DFT results

bare NiSi(010), in the setting Pnma, whose b is the shortest axis, surface Ni atom (bonded to 5 Si, and to Ta of the adsorbate; level with the adsorbate-free surface's top heavy atom) beside intact adsorbed TaCl5, coverage 0.89 per nm²
functional: RPBE ΔSCF on r²SCAN+rVV10 geometries
remark: its lab check passed, but had no case like this; the thin slab distorts; the surface is metastable, as it has a lower form; at best metastable, as a reacted form is lower
XPS chemical shift of Ni 2p3/2 from the substrate component: -0.15 eV